Q: What does r2SCAN+rVV10 give for Bi$_5$Y (Cmmm)?
A: The orbital-resolved DOS at E$_F$ for Y 4d (eV⁻¹ per Y atom) is 0.60, the orbital-resolved DOS at E$_F$ for Bi 6s (eV⁻¹ per Bi atom) is 0.033 and the orbital-resolved DOS at E$_F$ for Bi 6p (eV⁻¹ per Bi atom) is 0.58.

Task: estimate the r2SCAN+rVV10 result for Ba2Pd4AgBi3 (P-4m2).
Answer: orbital-resolved DOS at E$_F$ for Ba 5d (eV⁻¹ per Ba atom) 0.46, orbital-resolved DOS at E$_F$ for Pd 4d (eV⁻¹ per Pd atom) 0.33, orbital-resolved DOS at E$_F$ for Ag 4d (eV⁻¹ per Ag atom) 0.046, orbital-resolved DOS at E$_F$ for Bi 6s (eV⁻¹ per Bi atom) 0.030 and orbital-resolved DOS at E$_F$ for Bi 6p (eV⁻¹ per Bi atom) 0.63